Simulation summary

When the Mössbauer hyperfine parameters of 197Au in KAuAt4O12 (C2, No. 5) is calculated with r²SCAN, the quadrupole splitting (QS) at the Au site is 1.75 mm/s, the Au-site Vzz is 16.4 ×10²¹ V/m² and the Au quadrupolar asymmetry parameter ηQ is 0.16.
We ran r²SCAN + spin-orbit coupling on VFe14Ir (Cmmm, No. 65) and found that its magnetic anisotropy constant K is 0.50 MJ/m³, its E_MAE is 0.040 meV per magnetic atom, its anisotropy field Ba is 0.59 T, its magnetic hardness parameter √(K/(μ₀M_s²)) is 0.37 and its theoretical (BH)_max is 721 kJ/m³.
As measured, Rb (Im-3m) has a C11 of 2.96 GPa (single crystal, 298 K), a C12 of 2.44 GPa (single crystal, 298 K) and a C44 of 1.64 GPa (single crystal, 298 K). When Rb (Im-3m) is calculated with LDA (remark: from a calculation that gave no moduli), the elastic stiffness constant C11 is 3.9 GPa, the elastic stiffness constant C12 is 3.4 GPa, the elastic stiffness constant C13 is 3.4 GPa, the elastic stiffness constant C33 is 3.9 GPa, the elastic stiffness constant C44 is 2.4 GPa and the elastic stiffness constant C66 is 2.4 GPa.
We ran r²SCAN on Hf2PtAu3 (P4mm, No. 99) and found that its Pt-site Vzz is -14.8 ×10²¹ V/m² and its Pt quadrupolar asymmetry parameter ηQ is 0.00.